First-principles data

Cd3SbCl3 (Pm-3m), at the lattice parameters of Cd3SbBr3; SCAN; electronic density of states near the Fermi level (within about 0.2 eV): 0.086 states/eV per atom
Co2B3 (cobalt boride) (P63/mmc); HSE06; calculated VBM–CBM gap: 0.00 eV
BaMg2AgSi (I4mm); PET-OMAD-S (machine-learned potential); formation energy per atom: -0.28 eV atom⁻¹
intermetallic Mo4CuPt2Ni (Amm2); TM; electronic density of states near the Fermi level (within about 0.2 eV): 1.008 states/eV per atom
SrRhO6Cl (P312); SevenNet-0+D3(BJ) (machine-learned potential); formation energy per atom: -0.68 eV atom⁻¹
TaNb2N3 (tantalum niobium nitride) (Immm), at 6 GPa; PBEsol; atomic volume: 10.3 Å³/atom
FeCo2PdN (P4/mmm); PBEsol+DMFT; largest long-lived d-shell local moment in the paramagnetic state: 2.535 μ_B; largest equal-time local magnetic moment of any d shell: 2.774 μ_B
intermetallic W4Mo3 (R-3m), -2.4% equibiaxial strain in (0001); r²SCAN; atomic volume: 15.4 Å³/atom
GaB5N4P2 (P-6m2); evGW0@r2SCAN; calculated VBM–CBM gap: 1.49 eV
Au3La3AsP2H3 (R3); WC; m_h* (harmonic average over directions): 0.279 m_e
infinite-layer CuCaO2, strained +1.8% in shear between [001] and [100]; WC; electronic density of states near the Fermi level (within about 0.2 eV): 0.176 states/eV per atom; avg. Fermi velocity v_F: 6.687 10⁵ m/s; strain-induced change in total energy: 0.464 meV/atom; tangential stress: 0.704 GPa
intermetallic AgAuAl (Amm2); r²SCAN; atomic volume: 16.3 Å³/atom
InS (indium sulfide) (Pnnm); r²SCAN; calculated VBM–CBM gap: 1.79 eV; vs observed: band gap = 2.07 eV (orthorhombic, 4.2 K)
intermetallic PtNi4Al5 (P4/m); r²SCAN; formation energy per atom: -0.75 eV atom⁻¹
intermetallic CoAu2NiIn (P3m1); PBEsol; density: 12.43 g/cc; average distance from each atom to its closest neighbor: 2.548 angstrom; a-axis length: 4.247 angstrom; c-axis lattice parameter: 5.357 angstrom; average distance from the Ni site to its 8 nearest neighbors: 2.748 angstrom
Cs5CuAs2 (R-3m); MACE-MPA-0 (machine-learned potential); bulk modulus B_0: 14 GPa